| Crystal | Space group | System | Functional | Remark | Result |
|---|---|---|---|---|---|
| orthorhombic Zn7S3Te4 | #44 | - | MACE-MPA-0 (machine-learned potential) | - | formation energy per atom -0.58 eV/atom |
| V3W | Cmcm | (001) surface, 8.5 Å film | v2-sregTM | doubtful | near-Fermi-level density of states (DOS, window half-width ≈ 0.2 eV) 1.336 states/eV per atom |